DFT results

(ClO2)BF4 [Cc, No. 9]; r²SCAN+rVV10; quadrupole coupling size (Cl): 38.5 MHz; highest NQR line (Cl): 19.4 MHz